| crystal | space group | system | functional | remark | result |
|---|---|---|---|---|---|
| one Ta atom on free-standing monolayer 1H-MoSe2 with O in place of one Se of the upper face | - | - | RPBE on r2SCAN+rVV10 geometries | the same calculation in r2SCAN+rVV10 missed its lab check; the atom pulls one of the sheet's from its place; a lower state that displaces an atom of the sheet isn't counted | E$_b$ at the lowest-energy site, relative to the free atom (positive = bound) 4.87 eV; energy relative to an adatom on the pristine sheet at its deepest site -3.17 eV |
| individual Ni atom on a free-standing 1H-WSe$_2$ membrane with a hole of one W atom and the six Se atoms bonded to it | - | - | rev-vdW-DF2 on r2SCAN+rVV10 geometries | the same calculation in r2SCAN+rVV10 missed its lab check; the empty opening is metastable | E$_b$ at the lowest-energy site, relative to the free atom (positive = bound) 5.04 eV; energy relative to an adatom on the pristine sheet at its deepest site -2.27 eV |
| Co | Fm-3m | Mn-Mn pair (Mn on Co's site), 108-site supercell | PBEsol on rescaled r2SCAN geometries | the same calculation in r2SCAN missed its lab check on indium's pairs in Cu and Ag | binding energy of the lowest-energy configuration found (positive = attractive) -0.001 eV |
| one K atom on free-standing monolayer 1T-PtSe2 with two Se vacancies, one in each face and as close as they can be | - | - | HSE06+rVV10 on r2SCAN+rVV10 geometries | the same calculation in r2SCAN+rVV10 missed its lab check | E$_b$ at the lowest-energy site, relative to the free atom (positive = bound) 3.21 eV; penetration transition-state energy vs. free atom -0.80 eV; energy relative to an adatom on the pristine sheet at its deepest site -1.28 eV; energy of the penetration transition state referenced to the adatom on the pristine sheet 1.13 eV |